Computed values

rhombohedral K2LiAlF6 (R-3m) by G₀W₀@r²SCAN, before the exciton → one-shot GW bandgap before subtracting the exciton binding energy 12.74 eV
CsAlI4 (I-4) by G₀W₀@r²SCAN, before the exciton → one-shot GW bandgap before subtracting the exciton binding energy 5.90 eV